{"formula": "Ni2Au", "sg": "Immm", "xc": "r2SCAN meta-GGA", "heat of formation [eV atom⁻¹]": 0.1}